{"compound": "interstitial C at the asymmetric 52.2° grain boundary (3 -4 0)/(2 -11 10) (Σ75) in bcc W", "system": "site ranked 70 of 135 from the most stable by a learned potential, 0.66 solute atoms per nm²", "method": "r²SCAN", "remark": "not checked against measurements", "segregation energy vs. lowest-energy bulk site in W (E_seg < 0: bound) [eV]": -1.52}